Simulation summary

Compound  System  Method  Shortest Zr–O bond length [Å]  Largest bond length d(Zr–O) [Å]  d(Zr–C_ads) [Å]
(-111)-oriented monoclinic ZrO2 after surface hydroxylation (4.5 × 10¹⁴ OH/cm² in bridging sites)  surface Zr atom (bonded to 6 O, and to C of the adsorbate; 1.6 Å below the adsorbate-free surface's top heavy atom) beside intact adsorbed hexafluorobutadiene, θ = 0.75 nm⁻²  r²SCAN+rVV10  1.98  2.71  2.42